First-principles data

NaCl-type yttrium bismuthide by r2SCAN => ρ 7.83 g/cm3, ΔE vs. competing phases -277 meV per atom, cohesive energy 4.33 eV per atom, Fermi-level density of states 0.11 per eV per atom
Pa3Te (Pm-3m) by r2SCAN => ρ 14.28 g/cm3, cohesive energy 5.76 eV per atom, Fermi-level density of states 1.08 per eV per atom
Ir2Si2U (I4/mmm, no. 139) by r2SCAN => ρ 13.64 g/cm3, ΔE vs. competing phases -98 meV per atom, cohesive energy 6.79 eV per atom, Fermi-level density of states 0.38 per eV per atom
Ca2La2MgO12Ti3 (P1, no. 1) by r2SCAN => ρ 5.08 g/cm3, ΔE vs. competing phases 14 meV per atom, cohesive energy 6.59 eV per atom
Bi2Pu (Cmcm, no. 63) by r2SCAN+rVV10 => ρ 12.40 g/cm3, ΔE vs. competing phases -73 meV per atom, cohesive energy 3.50 eV per atom, Fermi-level density of states 0.88 per eV per atom
calcium orthogermanate (P-3m1, no. 164) by r2SCAN => ρ 3.52 g/cm3, ΔE vs. competing phases 80 meV per atom, cohesive energy 5.50 eV per atom [lab value: Ca2GeO4 (α): density = 3.62 g/cm³]
MgNbAg (P4/nmm) by r2SCAN => ρ 6.57 g/cm3, ΔE vs. competing phases 274 meV per atom, cohesive energy 3.53 eV per atom, Fermi-level density of states 0.71 per eV per atom
AuGaSr (Imm2, no. 44) by r2SCAN => ρ 8.23 g/cm3, ΔE vs. competing phases -19 meV per atom, cohesive energy 3.40 eV per atom, Fermi-level density of states 0.50 per eV per atom
F6MgW (R-3, no. 148) by r2SCAN => ρ 5.01 g/cm3, ΔE vs. competing phases 60 meV per atom, cohesive energy 4.92 eV per atom
dysprosium indate (P63cm, no. 185) by r2SCAN+rVV10 => ρ 7.79 g/cm3, ΔE vs. competing phases 4 meV per atom
Heusler MnNi2Si by r2SCAN => ρ 7.33 g/cm3, ΔE vs. competing phases 75 meV per atom, cohesive energy 4.74 eV per atom, Fermi-level density of states 0.50 per eV per atom
Pr2C2H (C2/c, no. 15) by r2SCAN => ρ 5.57 g/cm3, ΔE vs. competing phases -3 meV per atom, Fermi-level density of states 0.29 per eV per atom
ZnMnCl4 (P21/c) by r2SCAN+U+rVV10 => ρ 3.12 g/cm3, ΔE vs. competing phases 27 meV per atom
Pt7Sn (Fm-3m, no. 225) by r2SCAN => ρ 19.50 g/cm3, ΔE vs. competing phases 10 meV per atom, cohesive energy 5.56 eV per atom, Fermi-level density of states 1.17 per eV per atom
CoCuSc2Sn2 (P3m1, no. 156) by r2SCAN+rVV10 => ρ 6.69 g/cm3, ΔE vs. competing phases 43 meV per atom, cohesive energy 4.60 eV per atom, Fermi-level density of states 0.49 per eV per atom
AsZr3 (P42/n, no. 86) by r2SCAN => ρ 6.97 g/cm3, ΔE vs. competing phases -48 meV per atom, cohesive energy 5.82 eV per atom, Fermi-level density of states 0.68 per eV per atom
GaS3Sc4 (I4/mmm, no. 139) by r2SCAN => ρ 3.87 g/cm3, ΔE vs. competing phases 22 meV per atom, cohesive energy 5.22 eV per atom, Fermi-level density of states 0.25 per eV per atom
GeLa4S3 (I4/mmm, no. 139) by r2SCAN => ρ 5.58 g/cm3, ΔE vs. competing phases -6 meV per atom, cohesive energy 5.68 eV per atom, Fermi-level density of states 0.38 per eV per atom
FLuO3Se (P-1, no. 2) by r2SCAN => ρ 5.73 g/cm3, ΔE vs. competing phases 1 meV per atom, cohesive energy 5.25 eV per atom
As2SeY3 (Immm, no. 71) by r2SCAN => ρ 5.62 g/cm3, ΔE vs. competing phases -7 meV per atom, cohesive energy 5.39 eV per atom, Fermi-level density of states 0.26 per eV per atom
Rh5Zr3 (Cmcm, no. 63) by r2SCAN => ρ 9.94 g/cm3, ΔE vs. competing phases -31 meV per atom, cohesive energy 6.38 eV per atom, Fermi-level density of states 0.37 per eV per atom
Fe4Si (I4/m, no. 87), spin-restricted by r2SCAN => ρ 8.21 g/cm3, cohesive energy 4.30 eV per atom, Fermi-level density of states 1.856 per eV per atom
H8NaNi4 (I-4m2, no. 119) by r2SCAN => ρ 4.15 g/cm3, ΔE vs. competing phases 120 meV per atom, cohesive energy 2.93 eV per atom, Fermi-level density of states 0.20 per eV per atom
HfNTa2 (P4/nmm, no. 129) by r2SCAN => ρ 15.23 g/cm3, ΔE vs. competing phases 54 meV per atom, cohesive energy 7.68 eV per atom, Fermi-level density of states 0.58 per eV per atom